Simulation summary

We ran r2SCAN+D3(BJ) on Mo2VReS8 (space group Pmm2) (+2.4% biaxial strain in the (010) plane, other dimensions held) and found that its average DOS within approximately ±0.4 eV of the Fermi level is 0.355 states/eV per atom, its strain energy is 14.65 meV per atom and its mean in-plane normal stress in the tension-positive convention is 5.685 GPa.
We ran HSE06@PBE on ZrSi2O6 (space group C222) (under biaxial strain of +2.4% in the (001) plane, other dimensions fixed) and found that its calculated band gap E_g is 6.6 eV.
We ran DFT-PBE on SnGe6C (space group Pm) and found that its average DOS within approximately ±0.2 eV of the Fermi level is 0.195 states/eV per atom.
We ran DFT-PBE on Zn5C2Te (space group P-62m) ((0001) plane strained biaxially by -3%) and found that its cell length a is 6.193 angstrom, its c-axis lattice parameter is 3.904 angstrom, its mass density is 6.127 g/cm³, its average nearest-neighbor distance ⟨d_NN⟩ is 2.099 angstrom, its smallest first-neighbour distance of zinc is 1.952 angstrom and its longest Zn–neighbour distance in the first coordination sphere is 2.027 angstrom.
We ran PET-OMAD-S (machine-learned potential) on In2GaSb3 (space group I-4m2) and found that its elastic stiffness c44 is 29.79 GPa, its ν (Hill average) is 0.285, its Vickers hardness predicted by an empirical model is 3.338 GPa, its v_L (polycrystal) is 3.608 km s⁻¹, its v_t (polycrystal) is 1.977 km s⁻¹ and its Debye temperature from elastic constants is 205.6 K.
We ran DFT-PBEsol on Mg4TiSnO8 (space group F-43m) (same cell size and shape as Mg4SnSiO8) and found that its static relative permittivity is 9.
We ran DFT-PBE on Al7P3As4 (space group C2) ((001) plane strained biaxially by -1%) and found that its reciprocal of the direction-averaged inverse hole effective mass is 0.290 m_e, its strain energy is 1.983 meV per atom and its mean in-plane normal stress in the tension-positive convention is -1.398 GPa.
When InGaAl2N4 (space group P3m1) (+3% strain applied along the [0001] axis) is calculated with DFT (LDA) (remark: doubtful), the ε_∞ (isotropic average) is 6.077 and the polarization-averaged long-wavelength refractive index is 2.465.
When Cu2In3Sn (space group Amm2) (P = 4.5 GPa) is calculated with SCAN, the calculated band gap E_g is 0.0 eV.
We ran GW (G0W0 from PBE) on zinc-blende SiC ((111) plane strained biaxially by -1%) and found that its calculated band gap E_g is 2.1 eV. As measured, unstrained SiC (3C, F-43m) has a band gap of 2.36 eV (298 K).
We ran PET-OMat-S (machine-learned potential) on CrFeCoAg (space group F-43m) and found that its volume per atom is 14 Å³ per atom.
We ran DFT (r2SCAN) on AlN (space group P-6m2) (P = 3 GPa) and found that its enthalpy relative to the wurtzite phase is 854.1 meV per atom.
When WMo3S8 (space group P-6m2) is calculated with HSE06@PBE, the calculated lowest direct band-gap energy E_dir is 2.092 eV.
We ran PET-OMAD-S (machine-learned potential) on Sn2GeSi (space group P3m1) and found that its elastic stiffness c44 is 23.89 GPa, its ν (Hill average) is 0.284, its Vickers hardness predicted by an empirical model is 4.027 GPa, its v_L (polycrystal) is 4.171 km s⁻¹, its v_t (polycrystal) is 2.292 km s⁻¹ and its Debye temperature from elastic constants is 251.6 K.
We ran PET-MAD-S 1.6 (machine-learned potential) on Si5GeP8 (space group Pm) (remark: without LO-TO splitting) and found that its top zone-centre optical mode is 545 cm⁻¹.
We ran GW (G0W0 from PBEsol) on Zn2LaSbO6 (space group R-3) and found that its calculated band gap E_g is 4.5 eV.